{"formula": "monoclinic Cd2ZnHgSe2Te2", "sg": "Pc", "case": "m/n superlattice, m = 2, n = 2", "xc": "PBE", "mean nearest-neighbour (NN) distance of mercury for a coordination number of 4 [Å]": 2.809, "mean nearest-neighbour (NN) distance of zinc for a coordination number of 4 [Å]": 2.622}
{"formula": "orthorhombic CdHgZn2Se2Te2", "sg": "Pmm2", "case": "m/n superlattice, m = 1, n = 1", "xc": "PBEsol", "mean nearest-neighbour (NN) distance of mercury for a coordination number of 4 [Å]": 2.726}
{"formula": "monoclinic Cd2ZnHgS2Se2", "sg": "Pm", "case": "m/n superlattice, m = 1, n = 1", "xc": "PBE", "mean nearest-neighbour (NN) distance of mercury for a coordination number of 4 [Å]": 2.640, "mean nearest-neighbour (NN) distance of zinc for a coordination number of 4 [Å]": 2.464}
{"formula": "orthorhombic CdHgAs4", "sg": "P222_1", "case": "m/n superlattice, m = 2, n = 2", "xc": "r²SCAN", "mean nearest-neighbour (NN) distance of mercury for a coordination number of 4 [Å]": 2.745}